Computed values

| Formula | Case | Theory | Remark | Reorganization energy in charge state +2, from the optimized geometry of charge state +1 [eV] | Mean number of phonons emitted (Huang–Rhys factor) on relaxing in charge state +2 from the charge +1 geometry | Effective phonon energy at charge +2, +2/+1 configuration coordinate [meV] | Effective phonon energy at charge +1, +2/+1 configuration coordinate [meV] |
|---|---|---|---|---|---|---|---|
| monoclinic hafnium oxide | pair made of the H interstitial and the N interstitial, net magnetization 0 μB (q = +2), 1 μB (q = +1), metastable geometry for q = +1 | HSE06 | one charge is never the lowest (negative U); such values missed their lab check | 1.13 | 30 | 32 | 31 |